Computed values

formula; space group; system; method; mean atomic volume [Å³ per atom]
Cs2Sr2PAs; P4mm; -; DFT-HSE06; 40.4
CaNi2Sb2O4Se2; I4/mmm; -1.2% strain applied along the [110] axis; rev-vdW-DF2; 16.3